Calculated properties

[PBE] zinc metastannate in C2/m, pressurized to 1.5 GPa: volume = 12.6 Å³/atom
[MACE-MPA-0 (machine-learned potential)] nickel dioxide in Fd-3m, (001) in-plane biaxial strain of -3%: volume = 10.2 Å³/atom